Task: estimate the DFT-r2SCAN result for v_O⁰ in a sheet of CuAsO₂ (32-atom cell) (remark: doubtful).
Answer: IP 4.56 eV

Q: What does vdW-DF give for a 2D sheet of Hf₅SSe₉ (space group #8) (1 layer)?
A: The E_vac − E_CBM is 4.90 eV.

Q: What does DFT-HSE06 give for SrFeO₂Cl (1 0 0) (space group #12) (9.5 Å film) (remark: not the ground state)?
A: The total magnetic moment per atom is 0.80 Bohr magnetons per atom.

Task: estimate the DFT-HSE06 result for the (001) surface of WSTe (space group F-43m) (5.1 Å film) (remark: doubtful).
Answer: calculated VBM–CBM gap 0.53 eV

Task: estimate the GAM result for Hf2Te3Se (space group Pm) (remark: doubtful: it includes the strain energy of another functional's geometry).
Answer: ΔH_f -0.46 eV per atom

Q: What does DFT-PBEsol give for CdZn₂SeTe₂ (space group #119)?
A: The Debye temperature Θ_D from the average sound velocity is 206.7 K.

Q: What does r²SCAN+D3(BJ) give for a 2D sheet of Si₂Te₂I (space group #2) (4 layers)?
A: The IP is 5.01 eV.

Task: estimate the HSE06+D3 result for a 2D sheet of HfPt₂S₂Se₄ (space group #12) (1 layer).
Answer: E_vac − E_CBM 4.33 eV

Q: What does DFT-r2SCAN give for Zr4Pt2Pd2AlGa3 (space group Imm2)?
A: The density of states within about 0.4 eV of the Fermi energy is 0.598 states/eV per atom and the energy relative to the composition-weighted average of Zr₂PtPdGa₂ and Zr₂PtPdAl₂ in their P6̄m2 forms is -5.889 meV/atom.

Task: estimate the DFT-r2SCAN result for Hg_Cd in MgCdSi₂P₄ (space group #82) (1 in 4).
Answer: unit-cell edge length a 5.692 angstrom, unit cell dimension c 10.36 angstrom, mean dopant–neighbour distance over the 4 closest atoms 2.575 angstrom and change in average atomic volume -0.046 %

Task: estimate the DFT-r2SCAN result for SrAuN (space group #129).
Answer: density of states within about 0.4 eV of the Fermi energy 0.616 states/eV per atom

Task: estimate the DFT-r2SCAN result for a neutral Ga vacancy in AuGaSe2 (space group P42/m) (32-atom cell).
Answer: total spin magnetic moment of the cell 1 μ_B and largest single-site spin moment (m_max) 0.182 μ_B